{"formula": "orthorhombic Ac2NBr3", "sg": "Ibam", "xc": "r²SCAN+rVV10", "atomic volume [Å3/atom]": 29.6}
{"formula": "tetragonal ScRu5Ga4", "sg": "P4/mmm", "xc": "r2SCAN", "atomic volume [Å3/atom]": 14.1}
{"formula": "monoclinic K3Cu2HgF9", "sg": "C2", "xc": "r²SCAN+U", "atomic volume [Å3/atom]": 14.7}
{"formula": "cubic La6Al2O", "sg": "Fm-3m", "xc": "r2SCAN", "atomic volume [Å3/atom]": 28.7}